gas-phase ion-pair dissociation e⁻ + RhOI → RhI⁺ + O⁻ + e⁻ / PBE0-D3(BJ)//ωB97X-D3(BJ) (remark: not checked against measurements; includes a large, rough spin-orbit shift; a ground state's spin is unsure) / thermochemical reaction threshold ΔE(0 K): 10.49 eV
gaseous SnH2(NMe2), name: (dimethylamido)dihydridotin / r²SCAN-D4//ωB97X-D3(BJ) (remark: not checked against measurements) / VIE: 7.21 eV / ionization energy (adiabatic): 6.76 eV / vertical first electron affinity: 1.07 eV / AEA: 1.76 eV / vertical detachment energy of the anion: 2.45 eV
gas-phase dissociative ionization e⁻ + MgH(NHMe) → Mg(NHMe)⁺ + H + 2 e⁻ / PBE0-D3(BJ)//ωB97X-D3(BJ) (remark: not checked against measurements) / thermochemical reaction threshold ΔE(0 K): 9.90 eV
gas-phase reaction Cu(dmp)2 → Cu(dmp) + dmp, dmp: 3-dimethylaminopropyl / a collision-limit estimate on r²SCAN-D4//PBE0-D3(BJ) (remark: not checked against measurements) / upper-limit estimate of log10(k_∞ / s⁻¹) at T = 200 °C: -1.9 / upper-limit estimate of log10(k_∞ / s⁻¹) at T = 300 °C: 2.2 / upper-limit estimate of log10(k_∞ / s⁻¹) at T = 400 °C: 5.1
α-Al₂O₃ (0001), clean surface, reaction Al* + Hdmae(g) → Al(dmae)* + H* (on O) (dmae = 2-dimethylaminoethoxide) at a top Al atom (originally bonded to 3 O), A = 1.37 nm² per surface cell / HSE06-D3(BJ)//r²SCAN+rVV10 (remark: not checked against measurements) / energy change on ligand uptake: -3.57 eV
ScSi (scandium monosilicide) (Cmcm), (010) surface, outer planes as cut: Sc/Si/Si/Sc at depths of 0.0/0.6/2.2/2.7 Å, axes: 4.0 × 9.9 × 3.7 Å / RPBE//rev-vdW-DF2 (remark: not checked against measurements) / work function φ: 2.5 eV
an intermediate of the gas-phase ligand exchange IrCp(CO)2 + AlCl3 → IrCl(CO)2 + AlCpCl2, singlet, with both the old and the new bonds / ωB97X-D3(BJ) / separation of the aluminum and carbon atoms between which the reaction forms a bond: 2.03 angstrom / Mayer bond order (MBO) of the Al–C bond created during the reaction: 0.95
H₂S on a fluorinated rutile SnO₂(110) slab with 4.7 terminal and 4.7 bridging F per square nanometre, molecular adsorption, coverage 0.78 nm⁻² / RPBE-D3//r²SCAN+rVV10 (remark: not checked against measurements; depends on the slab's thickness) / adsorption energy E_ads (negative = exothermic): -0.51 eV
CCHCH₂CCCHCHC* → CCH₂CHC* + CCHCHC* on Ru(0001) / harmonic transition-state theory on RPBE//rev-vdW-DF2 (remark: close to its periodic image, so may depend on the cell's size) / 200 °C forward rate constant, log10(k/s⁻¹): 4.4 / 300 °C forward rate constant, log10(k/s⁻¹): 5.9 / 400 °C forward rate constant, log10(k/s⁻¹): 7.0 / log10 of the reverse rate coefficient in s⁻¹ per surface site at 300 °C, for unit coverages of the reacting species: 0.6
O on N's site in a stack of amorphous SiO2 between TaN(001) electrodes with 4.0 more O per nm², 3.5 Å inside the electrode from interface 2, at a site bonded to 6 Ta, 8.0×10¹³ per cm² / r²SCAN (remark: one site in one model; the defect moves or rebonds away from this site; not checked against measurements) / defect formation energy at the electrode Fermi level, referenced to O₂ and N₂ molecules: -1.21 eV
RhF₆/AlH₃(N(CH₃)₃) thermal ALD process for RhAl on Al/Rh-terminated RhAl(110), doses: 10 Pa for 2 s then 100 Pa for 10 s, with 5 s purges / a mean-field microkinetic model on rev-vdW-DF2 (worse than guessing on published processes) (remark: this model missed its lab check; some by-products' volatility is assumed; saturation is unsure, as dense layers rebuild the surface; no growth of RhAl, with solid C favoured; that may be false, as this functional puts deposition too far uphill; the co-reactant alone keeps depositing its own metal) / net areal density of Al atoms added per cycle at 100 °C: 0.00 atoms/nm² / net areal density of Rh atoms added per cycle at 100 °C: 0.00 atoms/nm² / net areal density of Al atoms added per cycle at 200 °C: 0.00 atoms/nm² / net areal density of Rh atoms added per cycle at 200 °C: 0.00 atoms/nm² / net areal density of Al atoms added per cycle at 300 °C: 0.00 atoms/nm² / net areal density of Rh atoms added per cycle at 300 °C: 0.00 atoms/nm²
amorphous SiO2 on β-Ga2O3(-201), mean line of the regular Si atoms inside the amorphous SiO2 in a stack / r²SCAN ΔSCF on HSE06 geometries (remark: one small model of the interface) / core-level Si 2p binding energy (from the valence band maximum of β-Ga2O3, calibrated to one measured line): 101.10 eV